Compound; Space group; System; Method; Remark; Result
Na3Tl2Br5; C2/m; -; r2SCAN+SOC; -; hole conductivity effective mass (directional harmonic mean) 1.045 m0
ordered GaTe0.5Se0.5; P6_3mc; -; HLE16; -; hole conductivity effective mass (directional harmonic mean) 0.531 m0
Mg2SeI2; P-3m1; -; rVV10; -; "hole conductivity effective mass (directional harmonic mean) 0.484 m0; Hill-averaged shear modulus GH 14.67 GPa; E_Hill 37.34 GPa; elastic tensor component C11 67.98 GPa; elastic tensor component C12 20.22 GPa"
HfGeO4; P4/nbm; -; DFT (r2SCAN); doubtful; hole conductivity effective mass (directional harmonic mean) 2.076 m0
Li2TlAsSe4; I-42m; -; MS-PBEl; -; hole conductivity effective mass (directional harmonic mean) 0.498 m0
YAlCO; R-3m; -; r2SCAN+D3(BJ)-ATM; -; hole conductivity effective mass (directional harmonic mean) 0.409 m0
Cu2HfSe2S; P2_1/m; -; DFT (r2SCAN); -; "hole conductivity effective mass (directional harmonic mean) 0.440 m0; median of the optical transition energies 3.784 eV; Cu2HfS3–Cu2HfSe3 mixing energy (P21/m endmembers as reference) -6.629 meV atom⁻¹"
Ga5AlP4As2; Cm; -; DFT (r2SCAN); -; hole conductivity effective mass (directional harmonic mean) 0.219 m0
ordered W0.4Mo0.6S0.4Se1.6; Cm; -; r2SCAN+D3(BJ); -; hole conductivity effective mass (directional harmonic mean) 0.838 m0
ZrSeHI; R3m; -; HLE16; -; hole conductivity effective mass (directional harmonic mean) 1.550 m0
BaTiAsPO8; P3; -; EV93; -; hole conductivity effective mass (directional harmonic mean) 3.292 m0
ordered MoSe0.25S0.5Te1.25; Cm; -; r2SCAN+rVV10; -; "hole conductivity effective mass (directional harmonic mean) 1.497 m0; Mo4S3Te5–Mo4Se3Te5 mixing energy (Cm endmembers as reference) -4.397 meV atom⁻¹"
SrCaSnO4; Cmcm; -; DFT (r2SCAN); doubtful; hole conductivity effective mass (directional harmonic mean) 1.346 m0
ordered Na2Al0.5Ga0.5F5; C2/m; -; DFT (r2SCAN); doubtful; hole conductivity effective mass (directional harmonic mean) 3.800 m0
AlBSb2; I-42d; -; HSEsol; -; hole conductivity effective mass (directional harmonic mean) 0.327 m0
BaCrO4; I4_1/amd; -; SCAN+rVV10; doubtful; hole conductivity effective mass (directional harmonic mean) 5.980 m0
SiSTe; P21/c; -; MS0; -; "hole conductivity effective mass (directional harmonic mean) 1.500 m0; median of the optical transition energies 5.915 eV"
CuSe2Cl; P2_1/c; two-dimensional (2D) nanosheet, 1L; r2SCAN+D3(BJ)-ATM; -; hole conductivity effective mass (directional harmonic mean) 0.868 m0
ordered MoSe1.6Te0.4; Cm; -; r2SCAN+D3(BJ); -; hole conductivity effective mass (directional harmonic mean) 1.026 m0
Pb3S2Se; C2/c; -; GAM; doubtful; hole conductivity effective mass (directional harmonic mean) 0.160 m0
ordered PbS0.4Se0.2Te0.4; Imm2; -; DFT (PBEsol); doubtful: the gap is so narrow that the bands may be inverted; hole conductivity effective mass (directional harmonic mean) 0.105 m0
Mg3Cd2BeS3Te3; Cm; -; DFT (r2SCAN); -; "hole conductivity effective mass (directional harmonic mean) 0.696 m0; median of the optical transition energies 5.875 eV; Cd5BeS3Te3–Mg5BeS3Te3 mixing energy (Cm endmembers as reference) 27.72 meV atom⁻¹"
Ga2ScAlO6; R3; -; DFT (PBEsol); -; "hole conductivity effective mass (directional harmonic mean) 2.050 m0; Hill-averaged shear modulus GH 95.16 GPa; E_Hill 248.1 GPa; highest zone-center phonon frequency of the computed cell 674.3 1/cm; GaAlO3–GaScO3 mixing energy (R3c endmembers as reference) 14.13 meV atom⁻¹; Poisson's ratio (Hill) 0.304"
SbBO3; P-1; two-dimensional (2D) nanosheet, layer count 2; rVV10; -; hole conductivity effective mass (directional harmonic mean) 1.048 m0